DFT results

* Cu3SbS2Te2 [Cmm2]: r²SCAN+SOC (remark: doubtful: it includes the strain energy of another functional's geometry) enthalpy of formation -0.02 eV/atom
* YAlSi [#189]: DFT-LDA calculated band gap 0.00 eV
* Sc2Sn [I4/mmm]: HISS average DOS within approximately ±0.2 eV of the Fermi level 1.154 states/eV per atom, Fermi velocity averaged over the Fermi surface 3.039 10⁵ m/s
* ordered Ga0.5Al0.5As0.5Sb0.5 [#156]: HSE06 hybrid DFT calculated band gap 0.90 eV
* LiBaAs [#187]: PBEsol0 calculated direct band gap 1.879 eV
* ordered Ge0.5Si0.5C [#115], under biaxial strain of +2.4% in the (001) plane: PBEsol+D3(BJ) E(ε) − E(0) 14.91 meV atom⁻¹, average in-plane stress (tensile positive) 8.835 GPa
* HfCoAl5 [#123]: r2SCAN meta-GGA ab-plane electron-phonon resistivity at 300 K 8.417 μΩ-cm, c-axis ρ_e-ph at 300 K 17.57 μΩ-cm, EPC constant λ 0.223, 300 K electron mean free path 15.39 nm
* CsCl-type RuAl, -2.4% uniaxial deformation along [001]: r2SCAN meta-GGA basal-plane ρλ 5.718 10⁻¹⁶ Ω m², out-of-plane (c-axis) ρλ product 5.195 10⁻¹⁶ Ω m², E(ε) − E(0) 6.322 meV atom⁻¹, σ (uniaxial, tension positive) -6.479 GPa